First-principles data

At the r2SCAN+rVV10 level, C8H6Cd2I4N4 (#14) shows a minimum carbon–hydrogen bond distance d_min of 1.08 Å, a minimum carbon–nitrogen bond distance d_min of 1.32 Å, a d_NN(C–C) of 1.38 Å, a minimum cadmium–nitrogen bond distance d_min of 2.47 Å, a minimum hydrogen–iodine bond distance d_min of 2.88 Å and a minimum cadmium–iodine bond distance d_min of 2.91 Å.